{"compound": "adsorbed OH on CoAl(110) (mixed Al/Co termination, AlCl precoverage 6.6 nm⁻²)", "system": "lateral cell area: 0.91 nm²", "method": "rev-vdW-DF2", "net Bader charge of the adsorbate [e]": -0.84, "ΔΦ (after minus before adsorption) [eV]": -0.15, "highest harmonic vibrational frequency of the adsorbate [cm^-1]": 3593}
{"compound": "SiH2Cl2 adsorbed on bare α-Al2O3(1-102)", "system": "coverage 0.82 per nm², intact", "method": "r2SCAN+rVV10", "net Bader charge of the adsorbate [e]": -0.03, "shift in the local vacuum level above the surface upon adsorption [eV]": 0.32}